{"formula": "LaCuMgFeO₆", "sg": "Pc, monoclinic", "xc": "r2SCAN+U", "total magnetic moment per atom [μB/atom]": 0.0}
{"formula": "FeF₂·2H₂O", "sg": "C2/m, monoclinic", "xc": "r2SCAN+U+rVV10", "total magnetic moment per atom [μB/atom]": 0.0}